Crystal & System & Functional & Remark & +2/0 transition energy with respect to the valence-band top of monoclinic HfO$_2$ [eV] \\
\hline
O vacancy near the interface of monoclinic-phase HfO$_2$(001) on an amorphous SiO$_2$ layer & 6.2 Å from interface 1 on the amorphous SiO$_2$ side & HISS & one site in one model; includes a wider rearrangement of the stack; the same calculation in HSE06 missed its lab check & 4.34 \\